Calculations on the gas-phase ion-pair formation e⁻ + Si(NEt2) → Si⁻ + NEt2⁺ (rearranged) + e⁻ with B2GP-PLYP-D3(BJ)//ωB97X-D3(BJ) (remark: not checked against measurements) yield a 0 K thermochemical limit for the reaction of 7.70 eV.

With r2SCAN-D4//ωB97X-D3(BJ), we obtain for the gas-phase ion-pair formation e⁻ + Ru(allyl)Br → Ru(allyl)⁺ + Br⁻ + e⁻ (remark: not checked against measurements) a 0 K thermochemical limit for the reaction of 7.04 eV.

With r2SCAN-D4//ωB97X-D3(BJ), we obtain for the reaction TiF4(AsH3)(g) + e⁻ → TiF3(AsH3)(g) + F⁻(g) (remark: not checked against measurements) a 0 K thermochemical limit for the reaction of 2.65 eV.

Calculations on the gas-phase dissociative electron attachment e⁻ + Ti(NH2)2(NMe2) → Ti(NH2)2⁻ + NMe2 with B2GP-PLYP-D3(BJ)//ωB97X-D3(BJ) (remark: not checked against measurements; spin-contaminated) yield a 0 K thermochemical limit for the reaction of 3.37 eV.

With PBE0-D3(BJ)//ωB97X-D3(BJ), we obtain for the reaction SeO2(OH)(g) + e⁻ → SeO(OH)(g) + O⁻(g) (remark: not checked against measurements) a 0 K thermochemical limit for the reaction of 1.16 eV.

With ωB97M-V//ωB97X-D3(BJ), we obtain for the gas-phase dissociative ionization e⁻ + GaMe(O2CH) → Ga(O2CH)⁺ + CH3 + 2 e⁻ (remark: not checked against measurements) a 0 K thermochemical limit for the reaction of 10.35 eV.

With B2GP-PLYP-D3(BJ)//ωB97X-D3(BJ), we obtain for the gas-phase dissociative ionization e⁻ + 1,3-C4H6 → CH2CHCHCH⁺ (rearranged) + H + 2 e⁻ (parent molecule: 1,3-butadiene) (remark: this method's mean absolute error is over its lab check's limit) a 0 K thermochemical limit for the reaction of 11.62 eV.

Calculations on the reaction RuOF4(g) + e⁻ → RuOF3(g) + F⁻(g) with CCSD(T)//ωB97X-D3(BJ) (remark: not checked against measurements; some of this molecule's thresholds have a large triples correction) yield a 0 K thermochemical limit for the reaction of -0.35 eV.